DFT results

- β-Ga2O3 in C2/m, Ni on Ga's site, octahedral Ga site, charge -1, 2 unpaired electrons, no free-carrier scattering, 1e20 defects/cm³, averaged over directions: r2SCAN + T-matrix and Boltzmann transport (remark: this method missed its lab check on dopants that give free carriers; the defect's scattering is probably a little low; leaves out scattering by the defect's spin or reorientation) phonon heat conductivity at a temperature of 200 K 30.4 W/m-K, phonon heat conductivity at a temperature of 400 K 13.1 W/m-K, phonon heat conductivity at a temperature of 600 K 8.46 W/m-K
- β-Si3N4 in P63/m, As on Si's site, charge +1, no free-carrier scattering, 1e20 defects/cm³, averaged over directions: PBEsol (partly with r2SCAN force constants) + T-matrix and Boltzmann transport (remark: the same calculation in r2SCAN missed its lab check on dopants that give free carriers; the defect's scattering is probably a little low; this method makes the pure crystal's conductivity far too high) phonon heat conductivity at a temperature of 200 K 138 W/m-K, phonon heat conductivity at a temperature of 400 K 72.4 W/m-K, phonon heat conductivity at a temperature of 600 K 49.4 W/m-K
- C in Fd-3m, cubic, substitutional B atom (B_C), neutral charge state, 1 unpaired electron, defect concentration 1 × 10²⁰ cm⁻³: HSE06 (partly with r2SCAN force constants) + T-matrix and Boltzmann transport (remark: the same calculation in r2SCAN missed its lab check; leaves out scattering by the defect's spin or reorientation; the change in the bonds probably reaches beyond the atoms calculated; rough, as its electronic state depends on the k-points; the force constants are rough) phonon heat conductivity at a temperature of 200 K 2690 W/m-K, phonon heat conductivity at a temperature of 400 K 1040 W/m-K, phonon heat conductivity at a temperature of 600 K 742 W/m-K
- 3C-SiC in F-43m, cubic, substitutional O on the C site (O_C), q = +2, n_def = 1 × 10²⁰ cm⁻³, no scattering by free carriers: HSE06 (partly with r2SCAN force constants) + T-matrix and Boltzmann transport (remark: the same calculation in r2SCAN missed its lab check on dopants that give free carriers; the defect's scattering is probably a little low; may not be converged in the phonon mesh) phonon heat conductivity at a temperature of 200 K 457 W/m-K, phonon heat conductivity at a temperature of 400 K 232 W/m-K, phonon heat conductivity at a temperature of 600 K 160 W/m-K
- zinc-blende GeSi in F-43m, Nb on Ge's site, ordered model, charge +1, Nb relaxed off the site, no free-carrier scattering, 1e20 defects/cm³: PBEsol (partly with r2SCAN force constants) + T-matrix and Boltzmann transport (remark: the same calculation in r2SCAN missed its lab check on dopants that give free carriers; from a small supercell, whose images affect the defect strongly; the real, disordered material conducts heat much less well) phonon heat conductivity at a temperature of 200 K 58.4 W/m-K, phonon heat conductivity at a temperature of 400 K 33.8 W/m-K, phonon heat conductivity at a temperature of 600 K 25.0 W/m-K
- α-Al2O3, substitutional Cu on the Al site (Cu_Al), q = -2, Cu relaxed off-site, no electron–phonon scattering, defect density 1e20 cm⁻³, isotropic average: HSE06 (partly with r2SCAN force constants) + T-matrix and Boltzmann transport (remark: the same calculation in r2SCAN missed its lab check on dopants that give free carriers; the defect's scattering is probably a little low; may not be converged in the phonon mesh) phonon heat conductivity at a temperature of 200 K 43.4 W/m-K, phonon heat conductivity at a temperature of 400 K 20.4 W/m-K, phonon heat conductivity at a temperature of 600 K 14.1 W/m-K
- cubic AlP, substitutional Cu on the Al site (Cu_Al), q = -2, n_def = 1 × 10²⁰ cm⁻³, no scattering by free carriers: HSE06 (partly with r2SCAN force constants) + T-matrix and Boltzmann transport (remark: the same calculation in r2SCAN missed its lab check on dopants that give free carriers; the defect's scattering is probably a little low) phonon heat conductivity at a temperature of 200 K 70.9 W/m-K, phonon heat conductivity at a temperature of 400 K 38.9 W/m-K, phonon heat conductivity at a temperature of 600 K 27.7 W/m-K
- zinc blende InP, substitutional As on the In site (As_In), q = +2, n_def = 1 × 10²⁰ cm⁻³, no scattering by free carriers: PBEsol (partly with r2SCAN force constants) + T-matrix and Boltzmann transport (remark: the same calculation in r2SCAN missed its lab check on dopants that give free carriers; the defect's scattering is probably a little low) phonon heat conductivity at a temperature of 200 K 41.0 W/m-K, phonon heat conductivity at a temperature of 400 K 20.8 W/m-K, phonon heat conductivity at a temperature of 600 K 13.4 W/m-K
- rutile SnO2, substitutional Ga on the Sn site (Ga_Sn), -1 charge state, 1 × 10²⁰ defects per cm³, excluding scattering by free carriers, isotropic average: r2SCAN + T-matrix and Boltzmann transport (remark: this method missed its lab check on dopants that give free carriers; the defect's scattering is probably a little low) phonon heat conductivity at a temperature of 200 K 69.9 W/m-K, phonon heat conductivity at a temperature of 400 K 31.1 W/m-K, phonon heat conductivity at a temperature of 600 K 19.9 W/m-K
- diamond cubic Si in Fd-3m, cubic, substitutional I atom (I_Si), q = +1, n_def = 1 × 10²⁰ cm⁻³, no scattering by free carriers: PBEsol (partly with r2SCAN force constants) + T-matrix and Boltzmann transport (remark: the same calculation in r2SCAN missed its lab check on dopants that give free carriers; rough, as its electronic state depends on the k-points) phonon heat conductivity at a temperature of 200 K 62.5 W/m-K, phonon heat conductivity at a temperature of 400 K 37.8 W/m-K, phonon heat conductivity at a temperature of 600 K 27.7 W/m-K
- wurtzite GaN, substitutional Zr on the Ga site (Zr_Ga), +1 charge state, 1 × 10²⁰ defects per cm³, excluding scattering by free carriers, isotropic average: PBEsol (partly with r2SCAN force constants) + T-matrix and Boltzmann transport (remark: the same calculation in r2SCAN missed its lab check on dopants that give free carriers; the defect's scattering is probably a little low; from a small supercell, whose images affect the defect strongly) phonon heat conductivity at a temperature of 200 K 211 W/m-K, phonon heat conductivity at a temperature of 400 K 112 W/m-K, phonon heat conductivity at a temperature of 600 K 76.5 W/m-K
- cubic BAs in F-43m, interstitial O, neutral, 1e20 defects/cm³: HSE06 (partly with r2SCAN force constants) + T-matrix and Boltzmann transport (remark: the same calculation in r2SCAN missed its lab check; from a small supercell, whose images affect the defect strongly; rough, as an atom is too loosely held to be harmonic) phonon heat conductivity at a temperature of 200 K 302 W/m-K, phonon heat conductivity at a temperature of 400 K 192 W/m-K, phonon heat conductivity at a temperature of 600 K 152 W/m-K
- BN in F-43m, Sb on B's site, charge +2, no free-carrier scattering, 1e20 defects/cm³: HSE06 (partly with r2SCAN force constants) + T-matrix and Boltzmann transport (remark: the same calculation in r2SCAN missed its lab check on dopants that give free carriers; the defect's scattering is probably a little low; from a small supercell, whose images affect the defect strongly) phonon heat conductivity at a temperature of 200 K 391 W/m-K, phonon heat conductivity at a temperature of 400 K 301 W/m-K, phonon heat conductivity at a temperature of 600 K 267 W/m-K
- zinc blende GaP in F-43m, cubic, substitutional Sn on the Ga site (Sn_Ga), q = +1, n_def = 1 × 10²⁰ cm⁻³, no scattering by free carriers: r2SCAN + T-matrix and Boltzmann transport (remark: this method missed its lab check on dopants that give free carriers; the defect's scattering is probably a little low) phonon heat conductivity at a temperature of 200 K 85.4 W/m-K, phonon heat conductivity at a temperature of 400 K 44.7 W/m-K, phonon heat conductivity at a temperature of 600 K 30.5 W/m-K
- zinc blende GaAs, substitutional Pb on the Ga site (Pb_Ga), q = +1, n_def = 1 × 10²⁰ cm⁻³, no scattering by free carriers: HSE06 (partly with r2SCAN force constants) + T-matrix and Boltzmann transport (remark: the same calculation in r2SCAN missed its lab check on dopants that give free carriers; the defect's scattering is probably a little low; from a small supercell, whose images affect the defect strongly) phonon heat conductivity at a temperature of 200 K 35.2 W/m-K, phonon heat conductivity at a temperature of 400 K 20.1 W/m-K, phonon heat conductivity at a temperature of 600 K 14.1 W/m-K
- zinc blende BP, vacancy on P's site, q = +1, n_def = 1 × 10²⁰ cm⁻³, no scattering by free carriers: PBEsol (partly with r2SCAN force constants) + T-matrix and Boltzmann transport (remark: the same calculation in r2SCAN missed its lab check on dopants that give free carriers; from a small supercell, whose images affect the defect strongly; a lower structure may have been missed; this charge state may not be the stable one) phonon heat conductivity at a temperature of 200 K 220 W/m-K, phonon heat conductivity at a temperature of 400 K 110 W/m-K, phonon heat conductivity at a temperature of 600 K 80.8 W/m-K
- wurtzite AlN, B interstitial (B_i), +3 charge state, 1 × 10²⁰ defects per cm³, excluding scattering by free carriers, isotropic average: HSE06 (partly with r2SCAN force constants) + T-matrix and Boltzmann transport (remark: the same calculation in r2SCAN missed its lab check on dopants that give free carriers; the defect's scattering is probably a little low; from a small supercell, whose images affect the defect strongly) phonon heat conductivity at a temperature of 200 K 201 W/m-K, phonon heat conductivity at a temperature of 400 K 102 W/m-K, phonon heat conductivity at a temperature of 600 K 73.4 W/m-K
- ZB InAs, Si interstitial (Si_i), q = +2, n_def = 1 × 10²⁰ cm⁻³, no scattering by free carriers: HSE06 (partly with r2SCAN force constants) + T-matrix and Boltzmann transport (remark: the same calculation in r2SCAN missed its lab check on dopants that give free carriers; the defect's scattering is probably a little low) phonon heat conductivity at a temperature of 200 K 25.8 W/m-K, phonon heat conductivity at a temperature of 400 K 13.5 W/m-K, phonon heat conductivity at a temperature of 600 K 8.96 W/m-K
- zinc-blende AlAs in F-43m, O on As's site, charge +1, O relaxed off the site, no free-carrier scattering, 1e20 defects/cm³: PBEsol (partly with r2SCAN force constants) + T-matrix and Boltzmann transport (remark: the same calculation in r2SCAN missed its lab check on dopants that give free carriers; the defect's scattering is probably a little low) phonon heat conductivity at a temperature of 200 K 35.6 W/m-K, phonon heat conductivity at a temperature of 400 K 21.4 W/m-K, phonon heat conductivity at a temperature of 600 K 15.7 W/m-K
- monoclinic HfO2 in P2_1/c, monoclinic, vacancy on O's site, three-coordinate oxygen site, charge state +2, defect density 1 × 10^20 cm^-3, without electron-phonon scattering, orientationally averaged: r2SCAN + T-matrix and Boltzmann transport (remark: this method missed its lab check on dopants that give free carriers; the defect's scattering is probably a little low; the host's anharmonic force constants fit less well than usual; a lower structure may have been missed; this charge state may not be the stable one) phonon heat conductivity at a temperature of 200 K 15.8 W/m-K, phonon heat conductivity at a temperature of 400 K 8.25 W/m-K, phonon heat conductivity at a temperature of 600 K 5.78 W/m-K
- GaInZnO4 in R3m, rhombohedral, substitutional B on the Ga site (B_Ga), ordered structural model, uncharged defects at 1 × 10²⁶ m⁻³, orientation-averaged: HSE06 (partly with r2SCAN force constants) + T-matrix and Boltzmann transport (remark: the same calculation in r2SCAN missed its lab check; the real, disordered material conducts heat much less well) phonon heat conductivity at a temperature of 200 K 34.0 W/m-K, phonon heat conductivity at a temperature of 400 K 15.4 W/m-K, phonon heat conductivity at a temperature of 600 K 10.1 W/m-K
- wurtzite BeO in P6_3mc, hexagonal, substitutional S on the O site (S_O), charge state 0, defect concentration 1×10²⁰ cm⁻³, orientational average: r2SCAN + T-matrix and Boltzmann transport (remark: this method missed its lab check) phonon heat conductivity at a temperature of 200 K 338 W/m-K, phonon heat conductivity at a temperature of 400 K 161 W/m-K, phonon heat conductivity at a temperature of 600 K 107 W/m-K
- wurtzite InN, substitutional Ga on the In site (Ga_In), charge state 0, defect concentration 1×10²⁰ cm⁻³, orientational average: PBEsol (partly with r2SCAN force constants) + T-matrix and Boltzmann transport (remark: the same calculation in r2SCAN missed its lab check; the host's gap nearly or wholly closes in this functional) phonon heat conductivity at a temperature of 200 K 112 W/m-K, phonon heat conductivity at a temperature of 400 K 54.1 W/m-K, phonon heat conductivity at a temperature of 600 K 35.6 W/m-K
- bixbyite In2O3 in Ia-3, cubic, substitutional N on the O site (N_O), neutral charge state, 1 unpaired electron, defect concentration 1 × 10²⁰ cm⁻³: PBEsol (partly with r2SCAN force constants) + T-matrix and Boltzmann transport (remark: the same calculation in r2SCAN missed its lab check; leaves out scattering by the defect's spin or reorientation) phonon heat conductivity at a temperature of 200 K 19.4 W/m-K, phonon heat conductivity at a temperature of 400 K 8.72 W/m-K, phonon heat conductivity at a temperature of 600 K 5.87 W/m-K
- diamond-cubic Ge in Fd-3m, cubic, As interstitial (As_i), q = -1, n_def = 1 × 10²⁰ cm⁻³, no scattering by free carriers: HSE06 (partly with r2SCAN force constants) + T-matrix and Boltzmann transport (remark: the same calculation in r2SCAN missed its lab check on dopants that give free carriers; from a small supercell, whose images affect the defect strongly) phonon heat conductivity at a temperature of 200 K 43.3 W/m-K, phonon heat conductivity at a temperature of 400 K 25.6 W/m-K, phonon heat conductivity at a temperature of 600 K 18.7 W/m-K